Simulation summary

[PET-OMat-S (machine-learned potential)] Mg5PbGe6O18 (P1), middle pair: pair interaction energy E_int (negative values indicate attraction) = -1.070 eV